First-principles data

| compound | symmetry | system | theory | remark | result |
|---|---|---|---|---|---|
| Fr2BiF6 | P-3m1 | - | DFT-PBEsol | - | G_VRH 8.87 GPa; Hill-averaged Young's modulus 23.25 GPa; elastic constant C11 34.77 GPa; elastic constant C12 16.50 GPa; elastic constant C13 14.72 GPa; elastic constant C33 25.23 GPa |
| wurtzite MgSe | P63mc | Bi substituting for Mg, 1 in 24 | AM05 | doubtful: it includes the strain energy of another functional's geometry | substitutional energy 3.48 eV |
| MnAu12Ag3 | P4/mmm, #123 | neutral vacancy on the Ag sublattice (V_Ag) (site 1 of 2), 32-atom cell, from the pure elements | DFT-PBEsol | - | ΔE_f 0.74 eV |
| orthorhombic yttrium nickelate perovskite | - | (001)-oriented surface, 10.3 Å film | DFT-PBEsol | - | γ_surf 1.44 J m⁻² |
| SrV3O7 | Pmmn, #59 | Au dopant on a vanadium site (Au_V) (10-fold site), 8.33% Au | DFT-HSE06 | doubtful | calculated largest spacing between adjacent energy levels near the Fermi level 0.917 eV; calculated energy gap between occupied and unoccupied states 0.917 eV; total magnetization of the cell 6 μ_B; maximum local spin moment 1.036 μ_B |
| Pd7ZnSb2As2 | I4/mmm, #139 | - | SevenNet-0 (machine-learned potential) | - | ΔE_f -0.37 eV atom⁻¹ |
| cubic perovskite BaNbO3 | Pm-3m | Si substituting for Nb, 1 in 7 | DFT-PBEsol | - | substitutional energy 1.49 eV |
| La5PAs4 | Immm, #71 | (010)-oriented surface, 6.1 Å film | HISS | doubtful: this k-mesh is coarse for a metal | E_vac − E_VBM 3.98 eV |
| Zr3Ti4As4 | Immm, #71 | neutral Zr self-interstitial (Zr_i), 33-atom cell | DFT-r2SCAN | - | density of states within about 0.4 eV of the Fermi energy 0.561 states/eV per atom |
| WMoTe4 | Cmm2, #35 | freestanding sheet, 2 layers | DFT-r2SCAN | - | E_vac − E_VBM 4.94 eV |
| Zn3CuSn3SiP8 | C2, #5 | - | WC | - | density of states within about 0.4 eV of the Fermi energy 0.233 states/eV per atom |
| Mn3Fe5 | R-3m, #166 | - | DFT-PBEsol | not the ground state; doubtful | lattice parameter a 2.421 Å; lattice parameter c 47.51 Å |
| AgBi2O3F | P21/m, #11 | (010)-oriented surface, 5.3 Å film | DFT-r2SCAN | - | γ_surf 0.48 J m⁻² |
| Cu2HgSiS4 | Pmn21 | Zr substituting for Hg, 1 in 4 | GW (G₀W₀@r2SCAN) | - | calculated largest spacing between adjacent energy levels near the Fermi level 0.944 eV; calculated energy gap between occupied and unoccupied states 0.944 eV |
| CBiO3 | R-3m | sheet, 1 layer | HSE06+D3 | - | calculated E_g (direct) 3.361 eV |
| MnFe6Pt3Ni4 | P4mm, #99 | Co dopant on a Fe site (Co_Fe) (site 4 of 6), 16.7% Co | HISS | doubtful: the cell isn't fully relaxed | density of states within about 0.4 eV of the Fermi energy 0.273 states/eV per atom; electron spin polarization in an energy window around E_F -22.03 %; total magnetization of the cell 27.08 μ_B; maximum local spin moment 4.141 μ_B |
| CaY2Au2CuIn3 | Cm, #8 | Li dopant on an Au site (Li_Au), 1 in 6 | DFT-PBEsol | - | density of states within about 0.4 eV of the Fermi energy 0.500 states/eV per atom |
| K2NaLiPbO4 | Cm, #8 | - | SevenNet-l3i5 (machine-learned potential) | - | ΔE_f -1.30 eV atom⁻¹ |
| Zr4Co7Ge6 | Im-3m, #229 | Mn dopant on a Zr site (Mn_Zr), 25% Mn | DFT-r2SCAN | doubtful | density of states within about 0.4 eV of the Fermi energy 0.434 states/eV per atom; total magnetization of the cell 4.181 μ_B |
| RuRh2 | P-3m1 | (11-20) surface, 6.7 Å film | DFT-r2SCAN | - | density of states within about 0.2 eV of the Fermi energy 1.445 states/eV per atom |
| La3Al4GaSnO14 | C2, #5 | - | DFT-r2SCAN | - | atomic volume 12.9 Å^3/atom |
| In7PdSb8 | Cm | close pair | r2SCAN+rVV10 | - | calculated energy gap between occupied and unoccupied states 0.000 eV |
| InBP2 | P3m1 | (11-20) surface, 7.2 Å film | PBEsol+D3 | doubtful: it includes the strain energy of another functional's geometry | γ_surf 0.30 J m⁻² |
| infinite-layer CaCuO2 | - | Na dopant on a Cu site (Na_Cu), 1 in 8 | DFT-HSE06 | - | density of states within about 0.4 eV of the Fermi energy 0.099 states/eV per atom |